DFT results

Zr₃Ni₄Ge₄ (Immm), +2.4% biaxial strain in the (001) plane by r²SCAN → DOS within ~0.4 eV of E_F 0.409 states/eV per atom, energy relative to the unstrained structure 16.55 meV/atom, mean biaxial stress (tension positive) 7.327 GPa